First-principles data

Formula, Space group, Case, Method, Nearest-neighbor distance averaged over all atoms [Å], Average distance from the Cd site to the atoms in its nearest-neighbour shell [Å]
Sr2MnCdO2Se2, #8, constrained to the Sr2MnZnO2Se2 lattice, DFT-r2SCAN, 2.243, 2.097